Computed values

Compound & Space group & Case & Functional & Result \\
\hline
SnHf3O8 & Immm & (001) surface, 6.8 Å film & PBEsol & mean nearest-neighbour (NN) spacing 1.979 Å; distance between the top and bottom atomic planes of the slab 6.367 Å; shortest interatomic distance d$_{min}$ 1.912 Å \\
cubic strontium dichloride & - & (110)-oriented surface, 7.3 Å thick film & SCAN & ionization energy 6.27 eV \\
monoclinic Hf$_{2}$TiVO$_{8}$ & Cm, monoclinic & - & r2SCAN & average distance between Ti and its 5 nearest neighbours 1.970 Å; average distance between Hf and its 5 nearest neighbours 2.034 Å \\
CaF2-type cobalt disilicide & - & neutral vacancy on the Si sublattice (V$_\text{Si}$), Co-rich case, periodic cell with 24 atoms & PBE & ΔE$_{f}$ 1.69 eV \\